Simulation summary

Task: estimate the mBEEF result for Cr2 N4 Ti1 V1 (space group Pmm2) (at a pressure of 4.5 GPa) (remark: doubtful).
Answer: density of states within about 0.2 eV of the Fermi level 0.260 states/eV per atom, spin polarisation near the Fermi level -83.74 % and largest spin moment on one atom 2.578 μB

Task: estimate the r²SCAN+D4 result for As1 Au1 Sr1 (space group P-6m2) (at a pressure of 2 GPa).
Answer: density of states within about 0.2 eV of the Fermi level 0.054 states/eV per atom

Task: estimate the MS-B86bl result for O5 Ti4 (space group I4/m) (-1% (100) biaxial strain).
Answer: density of states within about 0.2 eV of the Fermi level 0.437 states/eV per atom, energy relative to the unstrained cell -2.937 meV/atom and mean in-plane stress, positive in tension -0.246 GPa

Q: What does r2SCAN meta-GGA give for Ni1 Zn7 (space group Fm-3m)?
A: The density of states within about 0.2 eV of the Fermi level is 0.236 states/eV per atom.

Task: estimate the vdW-DF2 result for Co1 Fe2 Pd1 (space group I4/mmm) (lattice fixed to that of Fe₂CoNi).
Answer: density of states within about 0.2 eV of the Fermi level 1.001 states/eV per atom, mean Fermi velocity 2.916 10⁵ m/s, spin polarisation near the Fermi level -46.92 % and largest spin moment on one atom 2.620 μB

Task: estimate the vdW-DF-C09 result for Ag3 Al5 Ir1 Ru1 (space group Cm).
Answer: density of states within about 0.2 eV of the Fermi level 0.317 states/eV per atom

Task: estimate the optB88-vdW result for Ag5 Ge1 (space group R32).
Answer: density of states within about 0.2 eV of the Fermi level 0.295 states/eV per atom

Task: estimate the BLYP result for Co1 Hf5 Mn4 (space group P4/mmm).
Answer: density of states within about 0.2 eV of the Fermi level 1.015 states/eV per atom, spin polarisation near the Fermi level -38.82 % and largest spin moment on one atom 0.727 μB

Task: estimate the GGA-PBEsol result for Au2 Pd6 Re1 (space group C2/m) (+1% (010) biaxial strain).
Answer: density of states within about 0.2 eV of the Fermi level 1.159 states/eV per atom, energy relative to the unstrained cell 1.898 meV/atom and mean in-plane stress, positive in tension 1.895 GPa

Task: estimate the vdW-DF-C09 result for Cr4 Mo2 Ti1 (space group R-3m).
Answer: density of states within about 0.2 eV of the Fermi level 0.554 states/eV per atom

Q: What does PBEsol+SOC give for Fe1 Mn1 Pd2 (space group I4/mmm) (lattice fixed to that of TiFePd₂)?
A: The density of states within about 0.2 eV of the Fermi level is 0.932 states/eV per atom, the largest spin moment on one atom is 3.656 μB and the largest orbital moment on one atom, in size is 0.075 μB.

Task: estimate the optPBE-vdW result for Fe2 In1 Y2 (space group Cmmm).
Answer: density of states within about 0.2 eV of the Fermi level 0.983 states/eV per atom

Task: estimate the vdW-DF-C09 result for Pb1 Se4 Sn2 Zn1 (space group P2/m).
Answer: density of states within about 0.2 eV of the Fermi level 0.069 states/eV per atom

Q: What does GGA-PBEsol give for Co7 Ru1 (space group Pmmm)?
A: The density of states within about 0.2 eV of the Fermi level is 1.361 states/eV per atom, the spin polarisation near the Fermi level is -40.01 % and the largest spin moment on one atom is 1.718 μB.

Task: estimate the HISS result for Ti2NiLi5 (space group I4/mmm) (on the lattice of Ti2NiZn5).
Answer: density of states within about 0.2 eV of the Fermi level 0.637 states/eV per atom

Q: What does HSE06 hybrid DFT give for Ba2Au5Sb2P (space group P-4m2) (remark: doubtful)?
A: The density of states within about 0.2 eV of the Fermi level is 0.239 states/eV per atom.